DFT results

We ran DFT (PBE) on ordered In₀.₂Ga₀.₈As (R3m, rhombohedral) and found that its formation energy is -0.31 eV per atom. When Pb₃Si₅Ge₈ (Pmm2, orthorhombic) is calculated with PET-MAD-S 1.6 (machine-learned potential), the formation energy is 0.16 eV per atom. We ran DFT (PBEsol) on LiTiAg₂ (Fm3̄m, cubic) and found that its formation energy is 0.03 eV per atom. We ran DFT (PBE) on BaZr3O6 (P4/mmm) (remark: doubtful: it includes the strain energy of another functional's geometry) and found that its formation energy is -2.82 eV per atom.